First-principles data

At the r²SCAN+rVV10 level, SrCu2Bi2 (space group #11) shows a permittivity at 633 nm (ε1) of 7.1 and a permittivity at 633 nm (ε2) of 15.
According to r2SCAN meta-GGA, BaSrCa2Au (space group #123) has a permittivity at 633 nm (ε1) of -5.5 and a permittivity at 633 nm (ε2) of 8.1.
At the r2SCAN meta-GGA level, Ru2As3 (space group #12) shows a permittivity at 633 nm (ε1) of 13 and a permittivity at 633 nm (ε2) of 20.
According to r2SCAN meta-GGA, Ba3Ga4Sn4 (space group Immm) has a permittivity at 633 nm (ε1) of 6.4 and a permittivity at 633 nm (ε2) of 20.
At the r2SCAN meta-GGA level, Rh2AgZn9 (space group #123) shows a permittivity at 633 nm (ε1) of -10 and a permittivity at 633 nm (ε2) of 13.
At the r2SCAN meta-GGA level, Hf2GaAl (space group P21/m) shows a permittivity at 633 nm (ε1) of 3.8 and a permittivity at 633 nm (ε2) of 15.
At the r2SCAN meta-GGA level, Zr3CoGa5 (space group P-62m) shows a permittivity at 633 nm (ε1) of 6.3 and a permittivity at 633 nm (ε2) of 30.
According to r2SCAN meta-GGA, HfNiIr2 (space group #123) has a permittivity at 633 nm (ε1) of 5.9 and a permittivity at 633 nm (ε2) of 18.